Calculated properties

| crystal | space group | method | result | observed |
|---|---|---|---|---|
| Pd2InAl | Fm-3m, cubic | r²SCAN | mass density 9.27 g/cm3; cohesive energy Ec 4.22 eV atom⁻¹; DOS at the Fermi level 0.298 per eV per atom | - |
| Na4Nb4Mo5O27 | C2, monoclinic | r²SCAN | mass density 4.41 g/cm3; energy relative to competing phases 40 meV/atom; cohesive energy Ec 5.77 eV atom⁻¹ | - |
| ZrTiOs2 | P4/mmm, tetragonal | r²SCAN | mass density 13.41 g/cm3; energy relative to competing phases 48 meV/atom; cohesive energy Ec 7.32 eV atom⁻¹; DOS at the Fermi level 0.16 per eV per atom | - |
| Cs2SiP2 | Ibam, orthorhombic | r²SCAN+rVV10 | mass density 3.65 g/cm3; energy relative to competing phases -110 meV/atom; cohesive energy Ec 3.34 eV atom⁻¹ | - |
| thallium pertechnetate | P21/c, monoclinic | r²SCAN+rVV10 | mass density 6.05 g/cm3; energy relative to competing phases -126 meV/atom; cohesive energy Ec 4.87 eV atom⁻¹ | - |
| Li7Ge2VO10 | Cm, monoclinic | r²SCAN | mass density 3.21 g/cm3; energy relative to competing phases 14 meV/atom; cohesive energy Ec 4.88 eV atom⁻¹ | - |
| platinum tetraiodide | C2/c, monoclinic | rev-vdW-DF2 | mass density 6.76 g/cm3; energy relative to competing phases 28 meV/atom | PtI4 (I41/a): density 6.064 g/cm³ |
| Li7Cu5Ta4O16 | P2 | r²SCAN | mass density 6.52 g/cm3; cohesive energy Ec 5.58 eV atom⁻¹ | - |
| titanium niobium oxide | Cm, monoclinic | r²SCAN | mass density 4.30 g/cm3; energy relative to competing phases 13 meV/atom; cohesive energy Ec 6.75 eV atom⁻¹ | TiNb2O7 (monoclinic, C2/m): density 4.34 g/cm³ |
| CaLaBi | I4/mmm | r²SCAN+rVV10 | mass density 6.47 g/cm3; energy relative to competing phases 13 meV/atom; cohesive energy Ec 3.92 eV atom⁻¹; DOS at the Fermi level 0.54 per eV per atom | - |
| ScCu2Si2 | I4/mmm, tetragonal | r²SCAN+rVV10 | mass density 5.27 g/cm3; energy relative to competing phases -36 meV/atom; cohesive energy Ec 4.96 eV atom⁻¹; DOS at the Fermi level 0.20 per eV per atom | - |
| Tl2SrTe2 | P-3m1 | r²SCAN | mass density 6.41 g/cm3; cohesive energy Ec 3.11 eV atom⁻¹ | - |